Simulation summary

We ran r2SCAN on HfTi$_{2}$Zn$_{3}$ in P4/mmm and found that its K$_{0}$ is 119 GPa. We ran r2SCAN+U shifted to the HSE06 gap on Na$_{3}$CoO$_{4}$ in Fmm2 and found that its index of refraction along a at a wavelength of 589 nm is 2.54, its refractive index along the b axis at 589 nm is 2.51 and its index of refraction for c-polarized light (589 nm) is 2.04.